- NbPtCo2 in Amm2: r²SCAN density of states within about 0.2 eV of the Fermi level 0.483 states/eV per atom, spin polarisation near the Fermi level -5.55 %, largest spin moment on one atom 1.369 μB
- Cr6InSi in Pm-3, -2% equibiaxial strain in (001): LDA density of states within about 0.2 eV of the Fermi level 0.599 states/eV per atom
- ScV2 in P6/mmm: HSE12s density of states within about 0.2 eV of the Fermi level 0.602 states/eV per atom, mean Fermi velocity 4.043 10⁵ m/s
- Br6CrCu2 in R3, using the Cu2CrCl6 cell parameters: rev-vdW-DF2+SOC density of states within about 0.2 eV of the Fermi level 0.601 states/eV per atom, largest spin moment on one atom 2.772 μB, largest orbital moment on one atom, in size 0.016 μB
- AlCu3Ni in I4mm: AM05 density of states within about 0.2 eV of the Fermi level 0.437 states/eV per atom
- Ag2Pd3Sb in Cmmm: GGA-PBEsol (remark: doubtful: it relaxed to a cell whose proportions differ from the given one's by over 8%) density of states within about 0.2 eV of the Fermi level 0.414 states/eV per atom, shear modulus (Hill average) 38.75 GPa, Young's modulus (Hill average) 106.9 GPa, Poisson's ratio (Hill average) 0.380, longitudinal speed of sound in a polycrystal 4.225 km/s, transverse speed of sound in a polycrystal 1.861 km/s
- AgCuIr4 in Amm2, -1.2% axial strain in the [010] direction: r²SCAN density of states within about 0.2 eV of the Fermi level 1.120 states/eV per atom, energy relative to the unstrained cell 1.839 meV/atom, uniaxial stress, positive in tension -3.926 GPa
- BaHgSi in P63/mmc: r²SCAN density of states within about 0.2 eV of the Fermi level 0.231 states/eV per atom, shear modulus (Hill average) 30.53 GPa, Young's modulus (Hill average) 75.07 GPa, elastic constant C11 99.37 GPa, elastic constant C12 23.54 GPa, elastic constant C13 27.94 GPa
- hexagonal CW, +1.5% equibiaxial strain in (11-20), other strain components zero: HSE density of states within about 0.2 eV of the Fermi level 0.083 states/eV per atom, energy relative to the unstrained cell 15.31 meV/atom, mean in-plane stress, positive in tension 15.45 GPa
- V5Se2 in I4/mmm: LDA density of states within about 0.2 eV of the Fermi level 1.009 states/eV per atom
- CInN2Ti4 in P-6m2: mBEEF density of states within about 0.2 eV of the Fermi level 0.435 states/eV per atom
- Hg2Mg2S5Sn in R3m: GGA-PBEsol density of states within about 0.2 eV of the Fermi level 0.147 states/eV per atom